Formula; Symmetry; Method; Result
scandium indium sulfide ScInS2; P63/mmc; PET-OMAD-S (machine-learned potential); E_form -1.36 eV/atom
Y2TeH4; R-3m; HSEsol; lowest Γ-point phonon frequency excluding acoustic modes (imaginary reported as negative) 113.2 cm^-1